Calculated properties

Ge in Fd-3m, In on Ge's site at the perfect screw dislocation, Burgers vector 1/2⟨110⟩, line along ⟨110⟩, core structure: glide set, reconstructed with a double period, one defect per 16.1 Å of line by r2SCAN -> distance from In to its nearest atom (at the core, charge -1) 2.56 Å, Löwdin charge of In (at the core, charge -1) 0.08 e, distance of its best site from the core's centre (charge -1) 1.0 Å, excess Voronoi volume of its best site in the clean core (charge -1) 5.5 %
cubic SiC (silicon carbide) in No. 216, In dopant on the Si sublattice at the C-core Lomer dislocation (pure edge), Burgers vector 1/2⟨110⟩, line along ⟨110⟩, glide plane (001), core structure: 5/7 ring, one defect per 12.3 Å of line by r2SCAN (remark: the crystal between the cell's cores is strongly sheared) -> distance from In to its nearest atom (at the core, charge -1) 2.21 Å, Löwdin charge of In (at the core, charge -1) 0.65 e, distance of its best site from the core's centre (charge -1) 3.0 Å, excess Voronoi volume of its best site in the clean core (charge -1) 19.8 %